Calculated properties

Q: What does r²SCAN give for SrRuOsP2 in I-4m2?
A: The Os-site Vzz is 22.2 ×10²¹ V/m², the asymmetry parameter of the electric field gradient at Os is 0.00, the magnitude of CQ(Os) is 463 MHz and the highest Os NQR frequency is 231 MHz.

Task: estimate the r²SCAN result for GaLa₅ in C2/m.
Answer: Ga-site Vzz -0.51 ×10²¹ V/m², asymmetry parameter of the electric field gradient at Ga 0.55, magnitude of CQ(Ga) 2.13 MHz and highest Ga NQR frequency 1.12 MHz

Q: What does r2SCAN+rVV10 give for AuI₅ in C2/c?
A: The Au-site Vzz is -9.80 ×10²¹ V/m², the asymmetry parameter of the electric field gradient at Au is 0.99, the magnitude of CQ(Au) is 130 MHz and the highest Au NQR frequency is 74.6 MHz.

Task: estimate the r2SCAN+rVV10 result for AuBa₄Sb₂ in R3̄m.
Answer: Au-site Vzz -2.21 ×10²¹ V/m², asymmetry parameter of the electric field gradient at Au 0.00, magnitude of CQ(Au) 29.3 MHz and highest Au NQR frequency 14.6 MHz

Task: estimate the r2SCAN+rVV10 result for Ba4RhAuZn2 in P-6m2.
Answer: Au-site Vzz 26.2 ×10²¹ V/m², asymmetry parameter of the electric field gradient at Au 0.00, magnitude of CQ(Au) 346 MHz and highest Au NQR frequency 173 MHz

Q: What does r²SCAN give for Au₂CuSr₆ in Pnnm?
A: The Au-site Vzz is 1.94 ×10²¹ V/m², the asymmetry parameter of the electric field gradient at Au is 0.32, the magnitude of CQ(Au) is 25.6 MHz and the highest Au NQR frequency is 13.0 MHz.

Q: What does r²SCAN give for CuIrSc₂ in P4/mmm?
A: The Ir-site Vzz is 3.14 ×10²¹ V/m² and the asymmetry parameter of the electric field gradient at Ir is 0.00.

Task: estimate the r²SCAN result for Ga₂Pt₃Mg in P6/mmm.
Answer: Pt-site Vzz 16.8 ×10²¹ V/m² and asymmetry parameter of the electric field gradient at Pt 0.81

Task: estimate the r²SCAN result for PtVB in Cmcm.
Answer: Pt-site Vzz -9.99 ×10²¹ V/m² and asymmetry parameter of the electric field gradient at Pt 0.05

Q: What does r2SCAN+rVV10 give for AuHF₆ in C2?
A: The Au-site Vzz is -22.2 ×10²¹ V/m², the asymmetry parameter of the electric field gradient at Au is 0.16, the magnitude of CQ(Au) is 294 MHz and the highest Au NQR frequency is 148 MHz.

Task: estimate the r²SCAN result for IrCoMnTa in Pmmm.
Answer: Ir-site Vzz 16.1 ×10²¹ V/m², asymmetry parameter of the electric field gradient at Ir 0.18, magnitude of CQ(Ir) 318 MHz and highest Ir NQR frequency 160 MHz

Q: What does r²SCAN give for AuLaCaSi₃ in Fmmm?
A: The Au-site Vzz is 18.0 ×10²¹ V/m², the asymmetry parameter of the electric field gradient at Au is 0.32, the magnitude of CQ(Au) is 239 MHz and the highest Au NQR frequency is 121 MHz.

Task: estimate the r²SCAN result for Be₃Os in I4/mmm.
Answer: Os-site Vzz -53.7 ×10²¹ V/m², asymmetry parameter of the electric field gradient at Os 0.00, magnitude of CQ(Os) 1117 MHz and highest Os NQR frequency 559 MHz

Task: estimate the r²SCAN result for IrNb₆Ti₁₂ in R3̄.
Answer: Ir-site Vzz -3.20 ×10²¹ V/m² and asymmetry parameter of the electric field gradient at Ir 0.00

Q: What does r²SCAN give for Zn₂Au₂Ba in I4/mmm?
A: The Au-site Vzz is -9.98 ×10²¹ V/m² and the asymmetry parameter of the electric field gradient at Au is 0.00.

Task: estimate the r2SCAN+rVV10 result for IrSr₂Si in R3m.
Answer: Ir-site Vzz 20.5 ×10²¹ V/m², asymmetry parameter of the electric field gradient at Ir 0.00, magnitude of CQ(Ir) 405 MHz and highest Ir NQR frequency 202 MHz

Task: estimate the r²SCAN result for Ag₂Ca₈Si in Cm.
Answer: Ag-site Vzz -7.14 ×10²¹ V/m², asymmetry parameter of the electric field gradient at Ag 0.99, Si-site Vzz 1.54 ×10²¹ V/m² and asymmetry parameter of the electric field gradient at Si 0.03

Task: estimate the r²SCAN result for OsHgCa₂O₆ in R3.
Answer: Hg-site Vzz 56.9 ×10²¹ V/m², asymmetry parameter of the electric field gradient at Hg 0.04, magnitude of CQ(Hg) 533 MHz, highest Hg NQR frequency 266 MHz, Os-site Vzz -21.7 ×10²¹ V/m² and asymmetry parameter of the electric field gradient at Os 0.70

Task: estimate the r²SCAN result for CuPtLaCa in Amm2.
Answer: Pt-site Vzz 23.7 ×10²¹ V/m² and asymmetry parameter of the electric field gradient at Pt 0.62

Task: estimate the r²SCAN result for IrRhNiW in I4̄m2.
Answer: Ir-site Vzz 1.60 ×10²¹ V/m², asymmetry parameter of the electric field gradient at Ir 0.00, magnitude of CQ(Ir) 31.6 MHz and highest Ir NQR frequency 15.8 MHz

Q: What does r2SCAN+rVV10 give for CsCdAuS2 in Cmme?
A: The Au-site Vzz is -53.7 ×10²¹ V/m², the asymmetry parameter of the electric field gradient at Au is 0.41, the magnitude of CQ(Au) is 710 MHz and the highest Au NQR frequency is 365 MHz.

Q: What does r2SCAN+rVV10 give for InAuHg₂S₄ in I4̄2m?
A: The Hg-site Vzz is -2.27 ×10²¹ V/m², the asymmetry parameter of the electric field gradient at Hg is 0.00, the magnitude of CQ(Hg) is 21.3 MHz, the highest Hg NQR frequency is 10.6 MHz, the Au-site Vzz is 4.32 ×10²¹ V/m² and the asymmetry parameter of the electric field gradient at Au is 0.00.

Q: What does r²SCAN give for Pt₂PdCa₈ in Cm?
A: The Pt-site Vzz is -15.8 ×10²¹ V/m² and the asymmetry parameter of the electric field gradient at Pt is 0.23.

Task: estimate the r²SCAN result for Ir₃YGe₂ in P6/mmm.
Answer: Ir-site Vzz 11.7 ×10²¹ V/m², asymmetry parameter of the electric field gradient at Ir 0.65, magnitude of CQ(Ir) 231 MHz and highest Ir NQR frequency 124 MHz

Q: What does r2SCAN+rVV10 give for Au₂GeTe₃ in Cmc2₁?
A: The Au-site Vzz is 7.91 ×10²¹ V/m², the asymmetry parameter of the electric field gradient at Au is 0.54, the magnitude of CQ(Au) is 105 MHz and the highest Au NQR frequency is 54.8 MHz.

Q: What does r²SCAN give for Pt3Cu2Au in P-3m1?
A: The Au-site Vzz is 2.52 ×10²¹ V/m² and the asymmetry parameter of the electric field gradient at Au is 0.00.

Task: estimate the r²SCAN result for TiMnPt2 in Pmmm.
Answer: Pt-site Vzz 10.4 ×10²¹ V/m² and asymmetry parameter of the electric field gradient at Pt 0.35

Q: What does r²SCAN give for LiVPt6 in P4/mmm?
A: The V-site Vzz is 0.24 ×10²¹ V/m², the magnitude of CQ(V) is 0.306 MHz and the highest V NQR frequency is 0.066 MHz.

Task: estimate the r²SCAN result for AuAgSe in Cmcm.
Answer: Au-site Vzz -38.4 ×10²¹ V/m², asymmetry parameter of the electric field gradient at Au 0.34, magnitude of CQ(Au) 508 MHz and highest Au NQR frequency 259 MHz

Task: estimate the r²SCAN result for Ta3V8Au in P3m1.
Answer: Au-site Vzz 2.69 ×10²¹ V/m², asymmetry parameter of the electric field gradient at Au 0.00, magnitude of CQ(Au) 35.6 MHz and highest Au NQR frequency 17.8 MHz

Task: estimate the r²SCAN result for Au₃Pt₃Hf₂ in R32.
Answer: Hf-site Vzz 10.1 ×10²¹ V/m², magnitude of CQ(Hf) 826 MHz, highest Hf NQR frequency 177 MHz, Pt-site Vzz -23.9 ×10²¹ V/m² and asymmetry parameter of the electric field gradient at Pt 0.40

Task: estimate the r2SCAN+rVV10 result for HgH₄TeO₆ in Pna2₁.
Answer: Hg-site Vzz -56.0 ×10²¹ V/m², asymmetry parameter of the electric field gradient at Hg 0.06, magnitude of CQ(Hg) 524 MHz and highest Hg NQR frequency 262 MHz